SrMo₂O₅ (P-1, No. 2) by r²SCAN → theoretical smallest direct gap 0.72 eV
InHfSbS₅ (P2₁/m, No. 11) by r²SCAN → theoretical smallest direct gap 1.02 eV
Sc₃InHf₂S₁₀ (I4₁/amd, No. 141) by r2SCAN+rVV10 → theoretical smallest direct gap 1.50 eV
AuScGeO₅ (P2₁2₁2₁, No. 19) by r2SCAN+rVV10 → theoretical smallest direct gap 2.50 eV
BeSnAsP (Cc, No. 9) by HSE → theoretical smallest direct gap 1.55 eV
CuZrO₃ (P-1, No. 2) by r²SCAN → theoretical smallest direct gap 1.00 eV
Gd2TaO5 (P21/c) by r²SCAN → theoretical smallest direct gap 0.59 eV
K4MnGa3O8(OH)4 (P-4) by HSE → theoretical smallest direct gap 1.96 eV, theoretical band-gap energy (incl. SOC) 1.88 eV
CrPoI (F-43m, No. 216) by HSE → theoretical smallest direct gap 1.37 eV
CaMnO2 (I-42d) by HSE → theoretical smallest direct gap 3.20 eV
K₂Si₂O₅·3H₂O (R32, No. 155) by HSE → theoretical smallest direct gap 6.33 eV
FeIn₂AlO₆ (P-6m2, No. 187) by r2SCAN+U → theoretical smallest direct gap 2.14 eV